Simulation summary

β′-AgMg by PET-MAD-S 1.6 (machine-learned potential) (remark: without LO-TO splitting) → maximum zone-center phonon frequency (no LO-TO splitting) 206 cm^-1